DFT results

## interstitial O in a stack of orthorhombic Hf0.5Zr0.5O2 between W(001) electrodes with 6.0 more O per nm², 3.0 Å deep in the electrode from interface 1, areal density 7.5×10¹³ cm⁻²
HSE06 hybrid DFT results
remark: one site in one model; includes a wider rearrangement of the stack; not checked against measurements
formation energy at the electrode's Fermi level (against O2 molecules): 0.29 eV

## orthorhombic Ni2Si [Pnma], substrate-free layer, 0.49 nm thick, parallel to the (100) plane, 12 atomic planes, both surfaces truncated at the Ni plane 0.63 Å above the next Ni plane, current in the [001] direction at 300 K
r2SCAN meta-GGA results
remark: not checked against measurements
ballistic conductance per width: 5.37 G₀/nm
ballistic conductance per cross-sectional area: 0.843 ×10¹⁵ S/m²
ratio to the bulk's ballistic conductance per area: 1.40
ratio to the bulk's conductivity (at the same constant relaxation time): 1.12

## aqueous cleavage of the Si-Cl bond of Si(OSiH3)3-Cl (a cluster model of SiO2 with leftover Cl) by water (helped by HF), associative attack at 1 molar etchant, with 3 more water molecules included explicitly
PBE0-D3(BJ)/SMD//B3LYP-D4 results
remark: this method missed its lab check; the change with temperature is unreliable
log10 of the Eyring rate per bond in s⁻¹ (80 °C, 1 mol/L of etchant): 1.9

## 4H-SiC, N interstitial (N(i)), net magnetization 1 μB (q = 0), 0 μB (q = -1), metastable geometry for q = 0
HISS + one-dimensional multiphonon theory with HSE06 coupling results
remark: one vibration describes it poorly; such values missed their lab check badly, and real capture can be far faster
direct multiphonon capture cross-section at 300 K (electron capture at charge 0): 2e-14 cm²

## amorphous In-Ga-Zn oxide (In:Ga:Zn = 5:1:3), In atom (bonded to 5 O; 3.51 Å from the defect) at an O vacancy holding one H (charge +1; as H on metal; the missing O was bonded to 3 In and 1 Zn; nearest metals In at 1.9 Å, In at 2.5 Å, In at 2.5 Å, Zn at 2.6 Å and In at 3.3 Å)
HSE06 on r2SCAN geometries results
remark: such values missed their lab check, which had only other elements; a learned potential made the glass; includes a lasting rearrangement of the glass
quadrupole coupling C_Q of ¹¹⁵In: -204 MHz

## F on O's site in amorphous InGaZnO4, at an O site originally bonded to Zn at 1.92 Å, Zn at 1.95 Å, In at 2.09 Å, Zn at 2.22 Å, Fermi level at the conduction band minimum, against ½F2 and ½O2
HSE06 hybrid DFT results
remark: a learned potential made the glass; not checked against measurements; one site in one model
formation energy (charge +1): -1.10 eV

## B–Sn pair (neutral atoms, isolated), lowest-lying state found, measured from the free-atom dissociation limit
scalar-relativistic PBE0 results
remark: not checked against measurements
interaction energy (0.4 Å apart): 993.0 eV
interaction energy (0.45 Å apart): 736.4 eV
interaction energy (0.5 Å apart): 556.2 eV
interaction energy (0.6 Å apart): 320.1 eV
interaction energy (0.7 Å apart): 187.9 eV
interaction energy (0.8 Å apart): 114.3 eV

## dissociation step *CHNH2 → *NH2 + *CH on the (110) facet of W
harmonic transition-state theory on r2SCAN+rVV10//rev-vdW-DF2 results
remark: the same calculation in rev-vdW-DF2 missed its lab check on barriers
log10 of the forward rate constant in s⁻¹ (200 °C): 8.7
log10 of the forward rate constant in s⁻¹ (300 °C): 9.5
log10 of the forward rate constant in s⁻¹ (400 °C): 10.1
log10 of the backward rate constant in s⁻¹ (300 °C, per site at unit coverages): -6.1

## gas-phase dissociative electron attachment e⁻ + Rh(C5Me5)(cod) → Rh(cod)⁻ + C5Me5, cod: 1,5-cyclooctadiene
r2SCAN-D4//ωB97X-D3(BJ) results
remark: not checked against measurements; a ground state's spin is unsure
thermochemical threshold energy at 0 K: 3.71 eV

## H/Ge(001)-(2×1), H-covered everywhere but the reaction site, reaction Si2H6(g) → Si2H5* + H* (dissociative adsorption) at the two atoms of one dimer (bare Ge and bare Ge), lateral cell area of 2.56 nm²
rev-vdW-DF2//r2SCAN+rVV10 results
remark: r2SCAN+rVV10 missed its lab check on barriers
activation barrier (from the adsorbed state): 0.61 eV
transition-state energy (relative to the separated reactants): 0.16 eV
reverse barrier: 1.56 eV
overall barrier (largest rise from any state to a later one): 0.61 eV

## single Mn atom on suspended single-layer GaS with one V_S in the top face, at its most stable site
r2SCAN+rVV10 results
height above the sheet's mid-plane: 0.30 Å
Bader charge of Mn: 0.29 e
Hirshfeld moment of Mn: 2.92 μB
net spin moment: 3 μB
shortest Mn-Ga distance: 2.34 Å

## a-HfO2 (6.7 OH/nm²), reaction [C6H6N]* + Hf(MeCp)2Me2 → Me* + [C6H6N]Hf(MeCp)2Me (Hf(MeCp)2Me2 = dimethylbis(methylcyclopentadienyl)hafnium) at a full inhibitor layer of aniline (bound by aniline + OH* → C6H6N* + H2O; 4.2 per nm²), slab cell with a surface area of 1.19 nm²
optB88-vdW//r2SCAN+rVV10 results
remark: not checked against measurements; one patch of a glass that a learned potential made
reaction energy (from the separated reactants to the adsorbed products): -0.96 eV
reaction energy (from the separated reactants to the separated products): 0.52 eV

## HfSiO4 [I41/amd], F on O's site next to a vacancy of O, in its lowest form at each charge
DD-r2SCAN results
remark: not checked against measurements
relaxation volume (charge +1, Fermi level at the valence band top): -2.8 Å³
relaxation volume (charge +1, Fermi level at the conduction band bottom): 1.1 Å³
slope of the formation energy with tensile biaxial strain in the (001) plane (charge +1, Fermi level at the valence band top): 48 meV/%
slope of the formation energy with tensile strain under uniaxial stress along [100] (charge +1, Fermi level at the valence band top, minimum over orientations): -14 meV/%
slope of the formation energy with tensile strain under uniaxial stress along [100] (charge +1, Fermi level at the valence band top, maximum over orientations): 59 meV/%

## CH3CH(CH)NCHCNC(CH2)CH2* on Ni(111)
rev-vdW-DF2 results
shortest bond from adsorbate C to surface Ni: 1.89 Å
shortest bond from adsorbate N to surface Ni: 1.90 Å
longest C-C bond length within the adsorbate: 1.53 Å
longest C-N bond length within the adsorbate: 1.48 Å

## insertion channel of the gas-phase SiCl2 + AlH(CH3)2 reaction leading to Al(SiHCl2)(CH3)2
PW6B95-D3(BJ)//ωB97X-D3(BJ) results
reaction enthalpy at 298 K: -142.8 kJ/mol

## Si(100)-(2×1) with the dangling bond of every dimer atom saturated by one H, surface Si atom (bonded to 3 Si, and to Si of the adsorbate; level with the adsorbate-free surface's top heavy atom) beside the adsorbed product of the step Si-H* + SiH2(NEt2)2 → Si-SiH2(NEt2)* + HNEt2, adsorbed at a surface density of 0.85 × 10¹⁴ per cm²
r2SCAN ΔSCF on r2SCAN+rVV10 geometries results
remark: its lab check passed, but had no case like this; the product may have lower forms
core-level Si 2p3/2 binding energy (from the vacuum level of the adsorbate-free surface, calibrated to one measured line): 103.75 eV
core-level Si 2p3/2 binding-energy shift (relative to the substrate's own line): -0.09 eV
initial-state part of the Si 2p3/2 shift (relative to the substrate's own line): -0.19 eV
final-state (screening) part of the Si 2p3/2 shift (relative to the substrate's own line): 0.10 eV

## N-covered Cu(100) at a coverage of 1.0 N atoms/nm², starting from the clean surface, A = 1.01 nm² per surface cell
r2SCAN+rVV10 results
remark: from a provisional projection
mean ICOHP of the intact back bonds to Cu before the modification (surface Cu bonded to 1 N of the added atoms): -0.88 eV
mean ICOHP of the intact back bonds to Cu after the modification (surface Cu bonded to 1 N of the added atoms): -0.74 eV

## HfZrO4 [Pc], vacancy of Hf, polar orthorhombic phase, Hf and Zr in alternate (001) planes, charge -2, atom: O with 1 O at 1.48 Å and 1 Zr at 2.13 Å, 1.7 Å from the defect
PBEsol ΔSCF on r2SCAN geometries results
remark: such values missed their lab check
core-level O 1s binding-energy shift (relative to the same site in the perfect crystal): 1.03 eV
core-level O 1s binding-energy shift (relative to the mean over O's sites in the perfect crystal): 0.80 eV

## amorphous Al2O3 with no adsorbates or capping groups, etch step HCl(g) → Cl (on 1 Al) + H (on 1 O) (HCl splitting its H-Cl bond, starting over Al and O), 1.11 nm² slab model
HSE06-D3(BJ)//r2SCAN+rVV10 results
remark: not checked against measurements; one patch of a glass that a learned potential made
adsorption energy before reaction (negative if bound): -0.60 eV
reaction energy (from the separated reactants to the product): -2.39 eV

## amorphous Si3N4 with 4.3 NH2 and 4.3 NH per nm², reaction N-H* + RuCpEt(CO)2 → N-Ru(C5H5)(CO)2* + C2H6 (RuCpEt(CO)2 = dicarbonyl(cyclopentadienyl)(ethyl)ruthenium), 1.16 nm² cell
r2SCAN+rVV10 results
remark: its edge-sharing tetrahedra may be unusually reactive; one patch of a glass that a learned potential made; the slab has a lower form
length of the new Ru-N bond in the product: 1.95 Å

## cubic ZrAl3 [Pm-3m], randomly distributed Zr vacancies, 23% of Zr sites, equivalent to 5.8 per 100 total lattice sites
DFT (PBEsol) results
density: 3.80 g/cm³
volume change from the perfect crystal with as many sites (uncertain by 0.5 points or more): -2.4 %

## gas-phase reaction Ti(OMe)4(NH2Me) → Ti(OMe)4 + MeNH2
CCSD(T)//PBE0-D3(BJ) results
remark: not checked against measurements
bond dissociation enthalpy at 298 K: 65.6 kJ/mol

## electron-attachment-induced AsH3 loss from gas-phase SnCl2(AsH3) giving SnCl2⁻
ωB97M-V//ωB97X-D3(BJ) results
remark: not checked against measurements
thermochemical threshold energy at 0 K: -1.28 eV

## reaction Ti(N(CH3)2)Cl* → Ti(N(CH3)2)* + Cl* on Si-terminated C54-TiSi2(111)
rev-vdW-DF2 results
remark: this method missed its lab check
activation barrier from the adsorbed reactant: 0.79 eV